Simulation summary

alpha-Al2O3 [R-3c], Cl on O's site next to Si on Al's site, charge 0, C1 symmetry by HSE06 at r²SCAN's lattice => average distance between the defect Si atom and 3 neighboring O atoms 1.721 Å
hafnium oxide [Pca2₁], Si_Hf-Si_Hf pair, C1 geometry, q = -2 by RPBE at r²SCAN's lattice => ⟨d(Si–O)⟩ (3 neighbors, defect Si with the smaller minimum Si–O distance) 1.669 Å, average Si–O bond length (3 bonds) for the defect Si atom farther from its nearest O 1.674 Å